* CdTe [P6422]: PBE0 calculated VBM–CBM gap 1.51 eV; vs lab value: CdTe (phase not stated): band gap 1.5 eV (bulk crystal)